Computed values

HSE predicts that the (001) GaInZn surface (#12) (film 17.9 angstroms in thickness) has a computed energy band gap of 0.0 eV. PBEsol+DMFT gives an Au-on-Fe substitution in Fe4PdPt (#216) (doped with 6.25% gold) a largest screened d-shell local moment in the paramagnetic phase of 2.186 Bohr magnetons and a maximum instantaneous local moment of a d shell of 2.552 Bohr magnetons. AK13 gives a neutral Ga-on-Al antisite (site 4 of 4) in Al4AsGa4Sb7 (#1) (supercell size: 32 atoms) a computed largest energy gap near the Fermi level of 1.003 eV and a computed gap between the highest occupied and lowest unoccupied levels of 1.003 eV. HSE predicts that a freestanding sheet of BrF2GeTl (#11) (3-layer-thick film) (remark: doubtful: the cell may not be fully relaxed) has a computed energy band gap of 3.4 eV. r²SCAN predicts that the (100) HfOTi2 surface (#65) (film 11.4 angstroms in thickness) has an average distance from each atom to its closest neighbor of 2.129 Å, a slab thickness d between the centres of the outermost atoms of 9.540 Å and a minimum distance between any two atoms of 2.063 Å. HSE gives a neutral Au vacancy in AuCu (#51) (supercell size: 32 atoms) a density of states within about 0.4 eV of the Fermi energy of 0.224 states/eV per atom. mBEEF predicts that the (11-20) AuBa2Cu surface (#160) (film 11.4 angstroms in thickness) (remark: doubtful: it includes the strain energy of another functional's geometry) has a surface formation energy of 0.5 J m⁻². HSE gives a Se-on-O substitution (site 1 of 2) in B2Mn3O6 (#58) (1 in every 24 substituted) (remark: not the ground state) a lattice constant a of 4.752 Å, a b-axis length of 5.793 Å, a cell length c of 8.771 Å, a ⟨dNN⟩ at the dopant site of 1.918 Å and a volume change per atom of 4.663 %. MEAM (force field) predicts that the (010) Fe2MnNi3 surface (#38) (film 5.2 angstroms in thickness) has a surface formation energy of 2.1 J m⁻². SevenNet-l3i5 (machine-learned potential) gives the (101) Al5IrRh4 surface (#123) (film 11.7 angstroms in thickness) a surface formation energy of 2.1 J m⁻². r²SCAN predicts that a vanadium-on-Ta substitution in NiTa (#129) (1 in every 16 substituted) has a substitutional energy of 0.3 eV. r²SCAN predicts that a Mg-on-Zn substitution in InLaZn (#186) (1 in every 8 substituted) has a density of states within about 0.4 eV of the Fermi energy of 0.272 states/eV per atom. GLLB-SC gives BiSSbSe2 (#8) a hole effective mass (harmonic mean over directions) of 0.350 mₑ. r²SCAN predicts that the (100) HfO2 surface (#31) (film 8.5 angstroms in thickness) has a valence band maximum below the vacuum level of 5.5 eV. GGA-PBEsol gives a Nb-on-Pt substitution (site 1 of 2) in a sheet of HfPt2Se8Ti (1 in every 4 substituted) a computed gap between the highest occupied and lowest unoccupied levels of 0.077 eV. HISS predicts that the (11-20) AgBaSi surface (#194) (film 4.4 angstroms in thickness) has a computed energy band gap of 0.0 eV.